{"compound": "Mg2Ag6B", "space_group": "Fm-3m", "method": "DFT (PBEsol)", "lowest zone-center optical phonon frequency (negative if imaginary) [cm⁻¹]": 65.64, "EPC constant λ": 0.422, "electronic mean free path at T = 300 K [nm]": 9.438}
{"compound": "K2NaBi", "space_group": "P6_3/mmc", "system": "-3% (0001) biaxial strain, out-of-plane dimension fixed", "method": "MACE-MPA-0 (machine-learned potential)", "lowest zone-center optical phonon frequency (negative if imaginary) [cm⁻¹]": 31.96}
{"compound": "MgHgS2", "space_group": "R-3m", "method": "DFT (PBEsol)", "lowest zone-center optical phonon frequency (negative if imaginary) [cm⁻¹]": 82.88, "average high-frequency dielectric constant": 6.034, "orientationally averaged refractive index in the long-wavelength limit": 2.457, "birefringence (n_e − n_o)": 0.908}
{"compound": "PdAuAgGa", "space_group": "I-4m2", "method": "r2SCAN meta-GGA", "lowest zone-center optical phonon frequency (negative if imaginary) [cm⁻¹]": 71.14}
{"compound": "In3GaP2As2", "space_group": "Amm2", "system": "[100], [010] shear strain component = +2.25%", "method": "PET-MAD-S 1.6 (machine-learned potential)", "lowest zone-center optical phonon frequency (negative if imaginary) [cm⁻¹]": 47.19}
{"compound": "BaPdZnIn", "space_group": "R3m", "method": "DFT (PBEsol)", "lowest zone-center optical phonon frequency (negative if imaginary) [cm⁻¹]": 60.80}
{"compound": "Cu2In3", "space_group": "P-3m1", "method": "HSE06 hybrid DFT", "lowest zone-center optical phonon frequency (negative if imaginary) [cm⁻¹]": 66.09}
{"compound": "Ca2MgAsSb", "space_group": "Cmc21", "system": "at 4 GPa", "method": "DFT (PBEsol)", "lowest zone-center optical phonon frequency (negative if imaginary) [cm⁻¹]": 60.79}
{"compound": "2H-YCuO2", "system": "+0.8% uniaxial deformation along [0001]", "method": "r2SCAN meta-GGA", "lowest zone-center optical phonon frequency (negative if imaginary) [cm⁻¹]": 41.25, "average high-frequency dielectric constant": 4.627, "orientationally averaged refractive index in the long-wavelength limit": 2.151, "birefringence (n_e − n_o)": -0.149}
{"compound": "InGaAs2", "space_group": "I-42d", "method": "DFT (PBEsol)", "lowest zone-center optical phonon frequency (negative if imaginary) [cm⁻¹]": 57.08, "directionally averaged lattice thermal conductivity κ_L at 300 K [W/mK]": 14.48, "κ_lat ⊥ c at 300 K [W/mK]": 14.87, "κ_L,c(300 K) [W/mK]": 13.71, "average lattice thermal conductivity of the isotopically pure crystal at 300 K [W/mK]": 14.53, "expt.": "In0.5Ga0.5As (alloy, F-43m): thermal conductivity = 0.05 W/(cm K), or 5 W/(m K) (polycrystal, lattice part, minimum of the alloy series)"}
{"compound": "AlPGeS", "space_group": "P3m1", "system": "at the lattice parameters of AlPSiS", "method": "r2SCAN+D3(BJ)", "lowest zone-center optical phonon frequency (negative if imaginary) [cm⁻¹]": 83.64}
{"compound": "Ga4AlN4As", "space_group": "I-4m2", "method": "r2SCAN meta-GGA", "lowest zone-center optical phonon frequency (negative if imaginary) [cm⁻¹]": 78.57}
{"compound": "Cs2RbWF6", "space_group": "Fm-3m", "method": "r2SCAN meta-GGA", "lowest zone-center optical phonon frequency (negative if imaginary) [cm⁻¹]": -85.59}
{"compound": "CsYRuH6", "space_group": "F-43m", "method": "r2SCAN meta-GGA", "lowest zone-center optical phonon frequency (negative if imaginary) [cm⁻¹]": -168.0, "average high-frequency dielectric constant": 5.155, "orientationally averaged refractive index in the long-wavelength limit": 2.271, "birefringence (n_e − n_o)": 0.000}
{"compound": "Zr2PdNiCu2In2", "space_group": "P-4m2", "method": "MACE-MPA-0 (machine-learned potential)", "lowest zone-center optical phonon frequency (negative if imaginary) [cm⁻¹]": 26.83}
{"compound": "Mo7Ag", "space_group": "P4/mmm", "method": "DFT (PBEsol)", "lowest zone-center optical phonon frequency (negative if imaginary) [cm⁻¹]": 97.90}
{"compound": "V2Mn", "space_group": "I4/mmm", "system": "-1.5% biaxial strain in the (110) plane", "method": "DFT (PBEsol)", "lowest zone-center optical phonon frequency (negative if imaginary) [cm⁻¹]": 226.7}
{"compound": "BaCdIn3", "space_group": "I-4m2", "system": "+1% uniaxial deformation along [100]", "method": "DFT (PBEsol)", "lowest zone-center optical phonon frequency (negative if imaginary) [cm⁻¹]": 28.27}
{"compound": "Ni2Co3Pd", "space_group": "P-6m2", "method": "PET-OMat-S (machine-learned potential)", "lowest zone-center optical phonon frequency (negative if imaginary) [cm⁻¹]": 68.38}
{"compound": "Ge5SSe3Te", "space_group": "R3m", "method": "PET-OMAD-S (machine-learned potential)", "lowest zone-center optical phonon frequency (negative if imaginary) [cm⁻¹]": 43.18}
{"compound": "rock-salt strontium oxide", "system": "biaxial ε_∥ = +1.6%, (001) plane", "method": "DFT (PBEsol)", "lowest zone-center optical phonon frequency (negative if imaginary) [cm⁻¹]": 170.5, "average high-frequency dielectric constant": 3.875, "orientationally averaged refractive index in the long-wavelength limit": 1.968, "birefringence (n_e − n_o)": 0.004, "expt.": "unstrained SrO (Fm-3m): refractive index = 1.871 (at 589 nm); unstrained SrO (NaCl type, Fm-3m): electronic permittivity = 3.31"}
{"compound": "In3Ga3As2Sb4", "space_group": "P3m1", "method": "r2SCAN meta-GGA", "lowest zone-center optical phonon frequency (negative if imaginary) [cm⁻¹]": 26.28}
{"compound": "K2NiF4-type Ca2SiO4", "space_group": "I4/mmm", "system": "+2% biaxial strain in the (100) plane, other dimensions held", "method": "DFT (PBEsol)", "lowest zone-center optical phonon frequency (negative if imaginary) [cm⁻¹]": 175.3, "average high-frequency dielectric constant": 3.801, "orientationally averaged refractive index in the long-wavelength limit": 1.950, "expt.": "unstrained Ca2SiO4 (larnite): refractive index = 1.715 (at 589 nm, single tabulated value)"}
{"compound": "BaMnGe", "space_group": "P4/nmm", "system": "at 3 GPa", "method": "DFT (PBEsol)", "lowest zone-center optical phonon frequency (negative if imaginary) [cm⁻¹]": 73.11}
{"compound": "AuS2Br", "space_group": "C2221", "method": "BEEF-vdW", "lowest zone-center optical phonon frequency (negative if imaginary) [cm⁻¹]": 29.84}
{"compound": "Cu2Ga2SeTe3", "space_group": "C2", "system": "-3.6% (001) biaxial strain, out-of-plane dimension fixed", "method": "HSE06 hybrid DFT", "lowest zone-center optical phonon frequency (negative if imaginary) [cm⁻¹]": 52.16}
{"compound": "GaAl3N2As2", "space_group": "P3m1", "method": "DFT (PBEsol)", "lowest zone-center optical phonon frequency (negative if imaginary) [cm⁻¹]": 50.45}
{"compound": "MnRuAuAl", "space_group": "F-43m", "method": "DFT (PBEsol)", "lowest zone-center optical phonon frequency (negative if imaginary) [cm⁻¹]": 139.2}
{"compound": "MgCd7O8", "space_group": "P3m1", "method": "r2SCAN meta-GGA", "lowest zone-center optical phonon frequency (negative if imaginary) [cm⁻¹]": 44.48, "directionally averaged lattice thermal conductivity κ_L at 300 K [W/mK]": 7.109, "κ_lat ⊥ c at 300 K [W/mK]": 6.337, "κ_L,c(300 K) [W/mK]": 8.652, "average lattice thermal conductivity of the isotopically pure crystal at 300 K [W/mK]": 7.282}
{"compound": "AgCdBi", "space_group": "C2/m", "system": "on the lattice of AgZnBi", "method": "r2SCAN meta-GGA", "lowest zone-center optical phonon frequency (negative if imaginary) [cm⁻¹]": 31.15}
{"compound": "L12-ordered Ni3Co", "system": "+2.4% (001) biaxial strain, out-of-plane dimension fixed", "method": "r2SCAN meta-GGA", "remark": "doubtful: the cells may be in different spin or electronic states, so their differences needn't come from the stated change", "lowest zone-center optical phonon frequency (negative if imaginary) [cm⁻¹]": 182.8}
{"compound": "Zr2Se", "space_group": "P6_3/mmc", "system": "+1.5% (11-20) biaxial strain, out-of-plane dimension fixed", "method": "HSE06 hybrid DFT", "lowest zone-center optical phonon frequency (negative if imaginary) [cm⁻¹]": 84.04}